Q: What does r2SCAN give for rhombohedral C6 Li1 [R-3m]?
A: The r2SCAN resistivity of a square wire of width 8 nm at 300 K is 11.4 μΩ·cm.

Q: What does r2SCAN give for tetragonal H1 Re1 V2 [I-4m2]?
A: The r2SCAN resistivity of a square wire of width 8 nm at 300 K is 25.3 μΩ·cm.

Task: estimate the r2SCAN result for ScHf2N3 [P-3m1].
Answer: r2SCAN resistivity of a square wire of width 8 nm at 300 K 23.8 μΩ·cm

Task: estimate the r2SCAN result for orthorhombic C4 Hf8 Pb1 Tl3 [Pmm2].
Answer: r2SCAN resistivity of a square wire of width 8 nm at 300 K 24.3 μΩ·cm

Task: estimate the r2SCAN result for tetragonal Cd1 Hg1 Pt2 [I4/mmm].
Answer: r2SCAN resistivity of a square wire of width 8 nm at 300 K 13.7 μΩ·cm

Q: What does r2SCAN give for orthorhombic C2 Co1 Y1 [Amm2]?
A: The r2SCAN resistivity of a square wire of width 8 nm at 300 K is 72.0 μΩ·cm.

Task: estimate the r2SCAN result for cubic Ir2 Mg1 Sc1 [Fm-3m].
Answer: r2SCAN resistivity of a square wire of width 8 nm at 300 K 7.0 μΩ·cm

Q: What does r2SCAN give for tetragonal Ca1 Ni2 Si2 [I4/mmm]?
A: The r2SCAN resistivity of a square wire of width 8 nm at 300 K is 22.1 μΩ·cm.

Q: What does r2SCAN give for rhombohedral V3C2H [R-3m]?
A: The r2SCAN resistivity of a square wire of width 8 nm at 300 K is 25.3 μΩ·cm.

Q: What does r2SCAN give for cubic Ag1 Au1 Zn2 [Fm-3m]?
A: The r2SCAN resistivity of a square wire of width 8 nm at 300 K is 17.1 μΩ·cm.

Task: estimate the r2SCAN result for hexagonal Bi1 Ir6 Sn5 [P-62m].
Answer: r2SCAN resistivity of a square wire of width 8 nm at 300 K 25.9 μΩ·cm

Task: estimate the r2SCAN result for hexagonal N4 Ta3 W1 [P-6m2].
Answer: r2SCAN resistivity of a square wire of width 8 nm at 300 K 38.3 μΩ·cm

Q: What does r2SCAN give for ScTi4N5 [I4/mmm]?
A: The r2SCAN resistivity of a square wire of width 8 nm at 300 K is 28.8 μΩ·cm.

Task: estimate the r2SCAN result for trigonal Be5 Ni4 Si2 [P-3m1].
Answer: r2SCAN resistivity of a square wire of width 8 nm at 300 K 18.8 μΩ·cm

Q: What does r2SCAN give for rhombohedral Y2 Zn17 [R-3m]?
A: The r2SCAN resistivity of a square wire of width 8 nm at 300 K is 37.4 μΩ·cm.

Q: What does r2SCAN give for hexagonal Ir1 La2 Si3 [P6/mmm]?
A: The r2SCAN resistivity of a square wire of width 8 nm at 300 K is 66.8 μΩ·cm.

Q: What does r2SCAN give for HfZrN2 [R-3m]?
A: The r2SCAN resistivity of a square wire of width 8 nm at 300 K is 26.4 μΩ·cm.

Q: What does r2SCAN give for tetragonal Au9 Rh1 Y5 [I4]?
A: The r2SCAN resistivity of a square wire of width 8 nm at 300 K is 36.3 μΩ·cm.

Task: estimate the r2SCAN result for rhombohedral Al4 Ge2 Ni1 Tb1 [R-3m].
Answer: r2SCAN resistivity of a square wire of width 8 nm at 300 K 36.2 μΩ·cm

Q: What does r2SCAN give for orthorhombic Be1 Ni1 Si1 [Pnma]?
A: The r2SCAN resistivity of a square wire of width 8 nm at 300 K is 39.1 μΩ·cm.

Task: estimate the r2SCAN result for cubic Al4 Be16 Re1 Rh3 [P-43m].
Answer: r2SCAN resistivity of a square wire of width 8 nm at 300 K 60.6 μΩ·cm

Task: estimate the r2SCAN result for Li4Mg2GaAl [P-4m2].
Answer: r2SCAN resistivity of a square wire of width 8 nm at 300 K 22.8 μΩ·cm and phonon-limited mass resistivity at 300 K 18.4 μΩ cm g/cm³

Task: estimate the r2SCAN result for rhombohedral Mg1 O8 Sc5 [R-3m].
Answer: r2SCAN resistivity of a square wire of width 8 nm at 300 K 109.3 μΩ·cm

Task: estimate the r2SCAN result for U2Mo [P6/mmm].
Answer: r2SCAN resistivity of a square wire of width 8 nm at 300 K 53.0 μΩ·cm